Simulation summary

silicon telluride (space group P$\bar{3}$1m) by LDA (VWN) → DOS within ~0.2 eV of E$_{F}$ 0.374 states/eV per atom
YbNiIn$_{2}$ (space group Cmcm), uniaxially strained by -3% along [010] by HSE12s → DOS within ~0.2 eV of E$_{F}$ 0.308 states/eV per atom